Calculated properties

Calculations on 1:1 complex formation in water (ReO$_3$(OH)(H$_2$O) + C$_2$H$_2$O$_4$ ⇄ ReO$_3$(C$_2$HO$_4$)(H$_2$O)$_2$) (ligand, in any protonation state: oxalate) with DLPNO-CCSD(T)/CBS//B3LYP-D4 plus ωB97M-V/SMD solvation with no outer waters (remark: not checked against measurements, and ωB97M-V/SMD's mean absolute error on binding constants is 9.3 log units) yield a log K at 25 °C of -2.3.
With r2SCAN-D4/SMD//B3LYP-D4 with 12 explicit outer waters, we obtain for the aqueous equilibrium [MoO2(C2O4)(H2O)2] + C2H2O4 ⇌ [MoO2(C2HO4)2(H2O)] + H2O (ligand, in any protonation state: oxalate) (remark: not checked against measurements, and ωB97M-V/SMD's mean absolute error on binding constants is 2.5 log units) a log K at 25 °C of -5.0.
With ωB97M-V/C-PCM//B3LYP-D4 with no outer waters, we obtain for the formation of [MoO$_3$(HPO$_4$)]²⁻ from [MoO$_4$]²⁻ and H$_3$PO$_4$ in aqueous solution with release of H$_2$O (ligand, in any protonation state: phosphate) (remark: not checked against measurements, and ωB97M-V/SMD's mean absolute error on binding constants is 9.3 log units) a log K at 25 °C of 11.5.
With ωB97M-V/C-PCM//B3LYP-D4 with no outer waters, we obtain for the reaction [Ge(C$_6$H$_4$O$_2$)(OH)$_3$]⁻ + C$_6$H$_6$O$_2$ ⇌ [Ge(C$_6$H$_4$O$_2$)$_2$(OH)(H$_2$O)]⁻ + H$_2$O in aqueous solution (ligand, in any protonation state: catecholate) (remark: not checked against measurements, and ωB97M-V/SMD's mean absolute error on binding constants is 9.3 log units) a log K at 25 °C of 1.5.
Calculations on the aqueous equilibrium [Ti(C5H7O2)(OH)(H2O)3]²⁺ + C5H8O2 ⇌ [Ti(C5H7O2)2(H2O)2]²⁺ + 2 H2O (ligand, in any protonation state: acetylacetonate) with PBE0-D3(BJ)/SMD//B3LYP-D4 with 12 explicit outer waters (remark: not checked against measurements, and ωB97M-V/SMD's mean absolute error on binding constants is 2.5 log units) yield a log K at 25 °C of 3.1.
With ωB97M-V/SMD//B3LYP-D4 with 12 explicit outer waters plus a DLPNO-CCSD(T) correction found without them, we obtain for the reaction [TaO(OH)$_4$(H$_2$O)]⁻(aq) + C$_6$H$_6$O$_3$(aq) ⇌ [TaO(C$_6$H$_5$O$_3$)(OH)$_3$]⁻(aq) + 2 H$_2$O (ligand, in any protonation state: maltolate) (remark: not checked against measurements, and ωB97M-V/SMD's mean absolute error on binding constants is 2.5 log units) a log K at 25 °C of 8.9.
Calculations on the reaction [WO$_3$(H$_2$SiO$_4$)(H$_2$O)]²⁻ + H$_4$SiO$_4$ ⇌ [WO$_2$(H$_2$SiO$_4$)(H$_3$SiO$_4$)(OH)(H$_2$O)]²⁻ in aqueous solution (ligand, in any protonation state: silicate) with ωB97M-V/SMD//B3LYP-D4 with 12 explicit outer waters (remark: not checked against measurements, and ωB97M-V/SMD's mean absolute error on binding constants is 2.5 log units) yield a log K at 25 °C of 3.9 and a standard Gibbs free energy change for the reaction at 25 °C of -22.4 kJ mol⁻¹.
Calculations on the aqueous equilibrium [Pt(OH)4(H2O)2] + C3H4O4 ⇌ [Pt(C3H2O4)(OH)2(H2O)2] + 2 H2O (ligand, in any protonation state: malonate) with ωB97M-V/C-PCM//B3LYP-D4 with no outer waters (remark: not checked against measurements, and ωB97M-V/SMD's mean absolute error on binding constants is 9.3 log units) yield a log K at 25 °C of 9.0.
Calculations on the reaction [WO$_4$]²⁻ + C$_6$H$_5$NO$_2$ ⇌ [WO$_3$(C$_6$H$_4$NO$_2$)(OH)]²⁻ in aqueous solution (ligand, in any protonation state: picolinate) with ωB97M-V/C-PCM//B3LYP-D4 with no outer waters (remark: not checked against measurements, and ωB97M-V/SMD's mean absolute error on binding constants is 9.3 log units) yield a log K at 25 °C of 4.4.
With LC-ωPBE-D3(BJ)/SMD//B3LYP-D4 with no outer waters, we obtain for the reaction [Sb(OH)$_6$]⁻(aq) + C$_6$H$_6$O$_2$(aq) ⇌ [Sb(C$_6$H$_4$O$_2$)(OH)$_4$]⁻(aq) + 2 H$_2$O (ligand, in any protonation state: catecholate) (remark: not checked against measurements, and ωB97M-V/SMD's mean absolute error on binding constants is 9.3 log units) a log K at 25 °C of 7.3.
Calculations on the formation of [Ti(HPO$_4$)$_2$(OH)$_2$(H$_2$O)]²⁻ from [Ti(PO$_4$)(OH)$_3$(H$_2$O)]²⁻ and H$_3$PO$_4$ in aqueous solution with release of H$_2$O (ligand, in any protonation state: phosphate) with ωB97M-V/C-PCM//B3LYP-D4 with no outer waters (remark: not checked against measurements, and ωB97M-V/SMD's mean absolute error on binding constants is 9.3 log units) yield a log K at 25 °C of 15.9.
Calculations on the aqueous equilibrium [Ge(C3H2O4)(OH)4]²⁻ + C3H4O4 ⇌ [Ge(C3H2O4)2(OH)2]²⁻ + 2 H2O (ligand, in any protonation state: malonate) with PBE0-D3(BJ)/SMD//B3LYP-D4 with no outer waters (remark: not checked against measurements, and ωB97M-V/SMD's mean absolute error on binding constants is 9.3 log units) yield a log K at 25 °C of 9.2.